Relaxed structures from a DFT study of an ordered monolayer of the phosphonic acid C11H26NO3P (R-PO(OH)2 → RPO3H* + H*, R = 11-aminoundecyl, H* on a surface anion) on bare monoclinic ZrO2(-111)

They can include metastable forms, forms that only their symmetry keeps from distorting, and reference structures, such as a clean host or a free molecule. Many lattices were held, and may come from another functional. Learned potentials proposed many of the starting structures, and made any amorphous part.

A slab (22 C, 52 H, 2 N, 30 O, 2 P and 12 Zr atoms), relaxed in rev-vdW-DF2 with the first 12 atoms held:
120
Lattice="6.3199 3.705 0 -5.6504 3.705 0 0 0 48" pbc="T T F"
O -3.968 3.232 1
O 5.032 4.147 1.446
O -1.214 4.237 1.537
Zr -2.443 2.347 1.899
O 2.582 4.364 1.926
O 1.8 2.027 2.142
Zr 3.832 2.599 2.155
Zr 0.589 0.353 2.428
Zr 0.657 3.833 2.431
O 0.226 5.848 2.948
O -0.562 2.257 3.149
O -3.377 3.098 3.498
O 3.764 2.951 4.147
O 1.043 3.916 4.528
O 0.243 0.294 4.752
Zr -0.116 5.778 5.094
Zr -0.272 2.3 5.296
O -1.399 4.162 5.26
Zr -3.36 3.545 5.513
O -2.231 1.718 5.563
Zr 2.817 3.846 5.794
O 1.796 1.867 6.052
O 1.663 5.677 6.341
O 4.536 2.955 6.683
O -0.282 2.649 7.363
O -3.035 3.659 7.73
O 2.436 3.699 7.929
Zr 1.433 1.746 8.169
O 0.206 0.134 8.549
Zr 1.984 5.711 8.557
O -0.011 5.108 8.678
Zr 4.531 3.334 8.755
Zr -1.25 3.505 9.015
O -2.311 1.605 9.171
O -2.489 5.419 9.512
O 0.499 2.6 9.847
H -2.494 5.424 10.493
H 0.497 1.941 10.607
O 1.772 5.936 10.732
O 5.011 3.095 10.866
O -1.645 3.674 11.149
P 0.734 6.788 11.556
O 0.639 0.803 11.75
H 3.005 5.482 11.712
O -2.617 1.718 12.453
P -1.741 3.028 12.524
H 0.087 1.822 12.603
O -0.366 2.621 13.139
H 0.22 5.03 13.127
H -3.457 4.433 13.181
C 0.614 6.055 13.217
H -1.888 5.134 13.544
C -2.477 4.208 13.637
H 1.65 5.944 13.58
H 4.41 3.315 13.838
H -0.476 0.561 14.1
C 5.459 3.239 14.176
C -2.639 3.83 15.111
H -3.163 2.862 15.215
H 1.204 1.275 15.372
H 2.68 2.211 15.52
H -1.649 3.7 15.585
C -0.156 6.587 15.669
C -3.427 4.947 15.799
H -0.62 5.604 15.865
H 0.894 6.505 16.011
H 3.732 4.062 16.083
H -1.08 1.253 16.167
C 4.776 3.992 16.449
C -3.516 4.879 17.319
H 0.356 2.388 17.441
H 1.857 3.306 17.454
H -4.016 3.945 17.639
H -2.497 4.843 17.752
C 1.382 2.391 17.857
C 4.757 3.897 17.976
H -1.826 2.324 18.198
H 2.987 5.12 18.198
H 4.27 2.958 18.299
H 5.792 3.854 18.366
C 4.026 5.101 18.582
H 1.001 4.643 19.32
C 1.304 2.506 19.376
H -0.49 3.706 19.385
H 0.821 1.605 19.801
H 2.326 2.531 19.801
C 0.536 3.758 19.798
C 3.995 5.159 20.11
H -2.648 3.592 20.19
H 2.192 6.346 20.27
H -1.289 1.467 20.501
H 3.534 4.237 20.51
C -3.083 2.678 20.636
H 0.068 6.107 21.083
C 0.455 3.995 21.304
H -1.384 5.124 21.255
C -0.353 5.247 21.641
H 1.477 4.089 21.719
H 0.004 3.113 21.798
C -3.087 2.814 22.161
H -3.514 4.941 22.167
H -4.947 3.923 22.333
H -2.047 2.89 22.529
H 2.827 5.6 22.622
H 4.711 3.947 22.714
C -3.892 4.02 22.65
H 3.333 2.903 23.06
C -0.409 5.601 23.127
C 4.369 3.134 23.378
H 0.611 5.786 23.509
H -0.804 4.743 23.705
H 1.062 2.413 24.086
C -3.846 4.193 24.165
H -2.798 4.383 24.474
N 0.873 1.546 24.6
H -4.146 3.25 24.656
N 4.344 3.679 24.735
H 5.219 4.192 24.907
H 4.261 2.934 25.431
H 1.022 1.769 25.588

A slab (22 C, 52 H, 2 N, 30 O, 2 P and 12 Zr atoms), relaxed in rev-vdW-DF2 with the first 12 atoms held:
120
Lattice="6.3199 3.705 0 -5.6504 3.705 0 0 0 48" pbc="T T F"
O -3.968 3.232 1
O 5.032 4.147 1.446
O -1.214 4.237 1.537
Zr -2.443 2.347 1.899
O 2.582 4.364 1.926
O 1.8 2.027 2.142
Zr 3.832 2.599 2.155
Zr 0.589 0.353 2.428
Zr 0.657 3.833 2.431
O 0.226 5.848 2.948
O -0.562 2.257 3.149
O -3.377 3.098 3.498
O 3.764 2.95 4.148
O 1.043 3.915 4.528
O 0.243 0.294 4.752
Zr -0.116 5.777 5.093
Zr -0.273 2.3 5.296
O -1.399 4.16 5.261
Zr -3.36 3.544 5.513
O -2.232 1.717 5.562
Zr 2.817 3.845 5.795
O 1.796 1.867 6.053
O 1.662 5.676 6.341
O 4.537 2.955 6.683
O -0.282 2.648 7.364
O -3.036 3.658 7.73
O 2.436 3.697 7.93
Zr 1.433 1.744 8.169
O 0.205 0.132 8.549
Zr 1.982 5.71 8.557
O -0.012 5.106 8.678
Zr 4.53 3.332 8.754
Zr -1.25 3.503 9.017
O -2.311 1.604 9.172
O -2.49 5.417 9.512
O 0.498 2.597 9.849
H -2.493 5.423 10.494
H 0.498 1.938 10.608
O 1.773 5.934 10.73
O 5.012 3.092 10.867
O -1.645 3.675 11.152
P 0.734 6.783 11.556
H 3.007 5.479 11.708
O 0.64 0.798 11.753
O 3.704 5.419 12.45
P -1.74 3.024 12.524
H 0.087 1.814 12.601
O -0.365 2.615 13.137
H 0.222 5.022 13.124
H -3.459 4.424 13.189
C 0.614 6.047 13.216
C -2.478 4.199 13.643
H -1.891 5.126 13.555
H 1.65 5.937 13.58
H 4.407 3.302 13.832
H -0.482 0.551 14.101
C 5.455 3.228 14.174
C -2.64 3.814 15.115
H -3.162 2.845 15.216
H 1.201 1.256 15.379
H 2.676 2.192 15.531
H -1.65 3.684 15.589
C -0.164 6.574 15.667
C -3.43 4.928 15.807
H -0.625 5.589 15.86
H 0.885 6.496 16.012
H 3.717 4.04 16.081
H -1.099 1.238 16.165
C 4.762 3.975 16.446
C -3.522 4.857 17.327
H 0.351 2.37 17.439
H 1.854 3.284 17.467
H -4.023 3.923 17.644
H -2.504 4.82 17.763
C 1.374 2.368 17.863
C 4.743 3.88 17.974
H -1.846 2.305 18.2
H 2.969 5.097 18.193
H 4.261 2.939 18.298
H 5.779 3.842 18.362
C 4.008 5.081 18.58
H 0.969 4.616 19.321
C 1.284 2.481 19.382
H -0.517 3.671 19.384
H 0.801 1.577 19.802
H 2.303 2.508 19.814
C 0.508 3.729 19.8
C 3.971 5.134 20.108
H -2.682 3.565 20.193
H 2.162 6.311 20.271
H -1.315 1.444 20.502
H 3.512 4.208 20.503
C -3.113 2.647 20.637
H 0.027 6.08 21.08
H -1.422 5.092 21.245
C 0.422 3.97 21.305
C -0.394 5.22 21.636
H 1.442 4.07 21.723
H -0.027 3.087 21.8
C -3.117 2.778 22.162
H -3.545 4.906 22.189
H -4.978 3.885 22.337
H -2.077 2.855 22.53
H 2.8 5.562 22.62
H 4.668 3.922 22.706
C -3.925 3.979 22.66
H 3.285 2.879 23.035
C -0.459 5.575 23.121
C 4.318 3.109 23.365
H 0.558 5.761 23.51
H -0.858 4.718 23.698
H 1.035 2.359 24.127
C -3.885 4.135 24.177
H -2.837 4.316 24.492
N 0.836 1.484 24.622
H -4.188 3.186 24.654
N 4.278 3.651 24.721
H 5.155 4.155 24.907
H 4.177 2.906 25.415
H 0.978 1.687 25.616

A slab (22 C, 52 H, 2 N, 30 O, 2 P and 12 Zr atoms), relaxed in rev-vdW-DF2 with the first 12 atoms held:
120
Lattice="6.3199 3.705 0 -5.6504 3.705 0 0 0 48" pbc="T T F"
O -3.968 3.232 1
O 5.032 4.147 1.446
O -1.214 4.237 1.537
Zr -2.443 2.347 1.899
O 2.582 4.364 1.927
O 1.8 2.027 2.142
Zr 3.832 2.599 2.155
Zr 0.589 0.353 2.428
Zr 0.657 3.833 2.431
O 0.226 5.848 2.948
O -0.562 2.257 3.149
O -3.377 3.098 3.498
O 3.761 2.945 4.141
O 1.042 3.899 4.528
O 0.255 0.315 4.752
Zr -0.107 5.777 5.069
Zr -0.268 2.305 5.346
O -1.392 4.167 5.277
Zr -3.357 3.551 5.511
O -2.23 1.723 5.556
Zr 2.813 3.859 5.77
O 1.82 1.865 6.109
O 1.649 5.687 6.297
O 4.558 2.979 6.645
O -0.282 2.668 7.41
O -3.019 3.527 7.749
O 2.513 3.794 7.897
Zr 1.486 1.731 8.227
Zr 1.978 5.738 8.524
O 0.208 0.155 8.551
O 0.019 5.151 8.616
Zr 4.521 3.229 8.675
Zr -1.235 3.624 9.069
O -2.38 5.435 9.299
O -2.3 1.578 9.448
O 0.581 2.697 9.842
H 3.886 5.289 10.443
O 1.742 5.871 10.607
H 0.719 2.175 10.671
O 5.133 3.222 11.045
O -1.543 3.678 11.175
H 4.671 4.006 11.602
P 0.999 6.763 11.603
O 0.943 0.731 11.772
O -2.198 1.478 12.237
P -1.533 2.843 12.47
H 0.418 1.863 12.628
O -0.061 2.674 13.04
H 0.399 4.926 12.973
C 0.895 5.89 13.169
H 1.937 5.633 13.428
H -3.338 4.014 13.494
C -2.306 3.783 13.795
H -1.779 4.753 13.824
H 4.806 3.168 14.038
C 0.215 6.68 14.293
H 0.011 0.269 14.387
H -2.732 2.095 15.097
C -2.232 3.081 15.155
H -1.176 2.868 15.401
H -0.187 4.978 15.582
C 0.299 5.968 15.646
H 1.36 5.761 15.883
H -3.924 4.097 16.057
C -2.857 3.91 16.278
H -2.38 4.907 16.307
H 4.256 3.264 16.56
H -0.52 0.377 16.81
C -0.323 6.784 16.78
H -3.198 2.242 17.618
C -2.72 3.241 17.645
H -1.647 3.049 17.849
H -0.671 5.126 18.129
C -0.187 6.121 18.15
H 0.882 5.926 18.356
H -4.388 4.236 18.605
C -3.312 4.06 18.791
H -2.845 5.062 18.807
H 3.796 3.423 19.105
C 4.874 3.244 19.293
H 5.344 4.248 19.301
H -3.601 2.391 20.139
C -3.13 3.394 20.153
H -2.05 3.209 20.325
H -1.071 5.295 20.656
C -0.599 6.295 20.664
H 0.476 6.114 20.845
H 0.877 0.673 21.165
H 2.423 1.5 21.337
C -3.693 4.202 21.322
H 3.396 3.591 21.64
C 4.476 3.414 21.816
H 4.944 4.419 21.822
H 2.384 6.215 22.647
C -3.473 3.517 22.669
H -2.388 3.338 22.812
C 4.667 2.755 23.182
H -1.44 5.453 23.169
H 0.095 6.294 23.36
H 0.548 0.753 23.743
H 2.088 1.596 23.897
C -4.016 4.294 23.869
H 2.989 3.717 24.174
C 4.074 3.568 24.333
H 4.522 4.582 24.339
H 2.123 6.261 25.144
C -3.749 3.569 25.187
H -2.66 3.412 25.313
C 4.288 2.917 25.694
H -1.796 5.607 25.688
H -0.272 6.489 25.861
H 0.284 0.785 26.28
C -4.281 4.292 26.418
H 1.85 1.575 26.52
N 3.618 3.688 26.752
H 3.981 4.645 26.793
N -3.975 3.506 27.623
H 1.897 6.291 27.57
H 3.789 3.268 27.669
H -4.332 3.967 28.462

A slab (11 C, 26 H, 1 N, 27 O, 1 P and 12 Zr atoms), relaxed in rev-vdW-DF2 with the first 12 atoms held:
78
Lattice="6.3199 3.705 0 -5.6504 3.705 0 0 0 48" pbc="T T F"
O -3.968 3.232 1
O 5.032 4.147 1.446
O -1.214 4.237 1.537
Zr -2.443 2.347 1.899
O 2.582 4.364 1.926
O 1.8 2.027 2.142
Zr 3.832 2.599 2.155
Zr 0.589 0.353 2.428
Zr 0.657 3.833 2.431
O 0.226 5.848 2.948
O -0.562 2.257 3.149
O -3.377 3.098 3.498
O 3.754 2.943 4.138
O 1.041 3.891 4.527
O 0.259 0.317 4.752
Zr -0.11 5.779 5.076
Zr -0.265 2.302 5.334
O -1.388 4.165 5.289
O -2.225 1.724 5.54
Zr -3.357 3.544 5.511
Zr 2.818 3.859 5.773
O 1.82 1.862 6.124
O 1.659 5.678 6.291
O 4.548 3 6.625
O -0.286 2.652 7.424
O -3.009 3.503 7.747
O 2.515 3.805 7.938
Zr 1.487 1.7 8.229
O 0.211 0.136 8.512
O -0.013 5.158 8.473
Zr 1.957 5.747 8.548
Zr 4.494 3.255 8.691
Zr -1.194 3.647 9.029
O -2.406 5.4 9.299
O -2.314 1.69 9.531
O 0.482 2.538 9.873
H 4.012 5.165 10.487
O 1.546 5.524 10.615
H 0.781 2.925 10.717
O 5.041 3.189 10.76
O -0.678 4.371 11.177
P 0.147 5.665 11.327
H -4.77 4.077 12.051
H -3.704 3.058 13.012
C -4.707 3.523 13.006
C 0.54 6.114 13.029
H 1.982 2.334 13.078
H -0.397 6.47 13.489
H 0.874 5.23 13.596
C 0.83 0.838 14.137
H -0.144 1.357 14.054
C 1.961 1.867 14.084
H 3.1 4.389 14.11
H -2.716 5.052 14.186
H 0.888 3.5 15.001
H -2.203 2.801 15.105
C 1.844 2.96 15.144
H -4.827 4.037 15.121
C 3.006 3.954 15.126
H 3.955 3.42 15.323
H -1.183 4.905 16.037
H 1.921 5.633 15.964
C -2.278 2.357 16.117
H 1.776 2.495 16.147
C 2.866 5.085 16.146
H -1.341 1.792 16.277
H -3.338 4.019 17.016
C -2.38 3.48 17.149
C -1.223 4.476 17.055
H -0.265 3.939 17.2
H 2.781 4.647 17.161
N -0.237 6.596 17.826
H 3.376 2.438 17.934
H 0.679 6.153 17.935
C -1.311 5.618 18.061
H -2.412 3.042 18.166
H 5.37 3.652 18.508
H -1.311 5.196 19.089

A slab (11 C, 26 H, 1 N, 27 O, 1 P and 12 Zr atoms), relaxed in rev-vdW-DF2 with the first 12 atoms held:
78
Lattice="6.3199 3.705 0 -5.6504 3.705 0 0 0 48" pbc="T T F"
O -3.968 3.232 1
O 5.032 4.147 1.446
O -1.214 4.237 1.537
Zr -2.443 2.347 1.899
O 2.582 4.364 1.926
O 1.8 2.027 2.142
Zr 3.832 2.599 2.155
Zr 0.589 0.353 2.428
Zr 0.657 3.833 2.431
O 0.226 5.848 2.948
O -0.562 2.257 3.149
O -3.377 3.098 3.498
O 3.753 2.943 4.139
O 1.04 3.891 4.527
O 0.258 0.316 4.751
Zr -0.113 5.779 5.078
Zr -0.265 2.302 5.331
O -1.389 4.164 5.295
O -2.226 1.722 5.539
Zr -3.358 3.54 5.511
Zr 2.816 3.86 5.776
O 1.822 1.86 6.12
O 1.655 5.678 6.293
O 4.545 3 6.629
O -0.286 2.644 7.418
O -3.017 3.494 7.747
O 2.514 3.809 7.939
Zr 1.487 1.693 8.222
O 0.204 0.133 8.519
O -0.011 5.157 8.475
Zr 1.95 5.747 8.561
Zr 4.491 3.256 8.695
Zr -1.196 3.639 9.018
O -2.407 5.399 9.284
O -2.324 1.688 9.541
O 0.484 2.524 9.859
H 3.993 5.173 10.499
O 1.533 5.562 10.648
H 0.774 2.881 10.718
O 5.014 3.176 10.785
O -0.696 4.341 11.106
P 0.114 5.64 11.324
H -1.193 1.218 12.629
H -4.652 3.889 12.93
C 0.391 5.829 13.092
H 1.137 5.058 13.359
C -0.956 0.844 13.64
H -1.874 3.52 13.646
H -0.552 5.548 13.586
C 0.843 7.219 13.564
H 4.443 4.056 14.01
H 0.312 2.505 14.223
C -0.623 2.017 14.562
C -1.738 3.059 14.644
H -5.047 3.396 14.575
H 3.025 1.96 14.656
H -2.695 2.552 14.878
H -0.467 4.575 15.521
H -0.408 1.627 15.578
H 2.262 4.181 15.629
C -1.473 4.145 15.688
C -2.514 5.263 15.685
H -3.498 4.842 15.957
H 4.451 3.14 16.363
C 3.472 2.701 16.642
H 1.509 6.411 16.575
H -1.443 3.69 16.697
C 2.411 3.801 16.66
H 1.441 3.365 16.965
H -2.606 1.726 17.259
C 2.761 4.971 17.579
C 1.679 6.046 17.604
H 3.592 2.29 17.663
H 0.722 5.587 17.934
H 0.696 0.51 18.413
N -4.228 3.494 18.418
H 2.924 4.594 18.608
H -4.106 3.211 19.394

A slab (11 C, 26 H, 1 N, 27 O, 1 P and 12 Zr atoms), relaxed in rev-vdW-DF2 with the first 12 atoms held:
78
Lattice="6.3199 3.705 0 -5.6504 3.705 0 0 0 48" pbc="T T F"
O -3.968 3.232 1
O 5.032 4.147 1.446
O -1.214 4.237 1.537
Zr -2.443 2.347 1.899
O 2.582 4.364 1.926
O 1.8 2.027 2.142
Zr 3.832 2.599 2.155
Zr 0.589 0.353 2.428
Zr 0.657 3.833 2.431
O 0.226 5.848 2.948
O -0.562 2.257 3.149
O -3.377 3.098 3.498
O 3.767 2.975 4.154
O 1.052 3.908 4.526
O 0.248 0.311 4.749
Zr -0.121 5.779 5.1
O -1.407 4.171 5.221
Zr -0.262 2.309 5.292
Zr -3.373 3.562 5.497
O -2.216 1.731 5.605
Zr 2.826 3.849 5.813
O 1.803 1.878 6.104
O 1.657 5.675 6.317
O 4.534 2.933 6.713
O -0.2 2.818 7.331
O -3.055 3.648 7.651
O 2.454 3.753 7.981
Zr 1.508 1.777 8.245
O 0.22 0.216 8.518
Zr 2.038 5.769 8.533
Zr 4.522 3.321 8.815
Zr -1.285 3.6 8.824
O 0.072 5.161 8.784
O -2.234 1.693 9.153
O -2.406 5.378 9.389
O 0.304 2.647 10.025
H -0.054 1.853 10.484
O 1.912 5.985 10.64
O 5.207 3.309 10.915
H 0.362 3.951 11.252
P 0.657 6.136 11.525
H 1.598 0.964 11.899
O 0.106 4.682 11.893
C 1.085 0.872 12.875
H 0.231 1.575 12.857
H 2.948 2.941 12.883
C 1.231 6.848 13.066
H 2.045 6.184 13.403
H 0.434 6.803 13.825
C 2.503 2.744 13.878
H 1.61 3.395 13.949
H -2.68 4.338 13.889
H 4.293 4.85 13.928
C 2.075 1.279 13.967
H -0.595 2.998 14.937
C 3.919 4.594 14.94
H -1.249 6.182 14.868
H 1.638 1.076 14.964
C 3.507 3.122 14.967
H 3.029 5.227 15.111
H -0.435 0.645 15.826
C -0.974 2.741 15.946
H 0.84 4.829 15.867
C -1.344 1.259 15.98
H 3.08 2.881 15.961
H -1.892 3.34 16.093
H 0.972 2.512 16.869
C 0.467 4.617 16.886
C 0.07 3.144 16.989
H 4.597 4.705 16.99
H -0.431 5.248 17.023
N 1.945 6.429 17.656
H 2.425 4.398 17.765
H 1.148 7.061 17.771
C 1.533 5.037 17.891
H -0.322 2.932 18.004
H -3.664 3.015 18.332
H 1.154 4.852 18.92
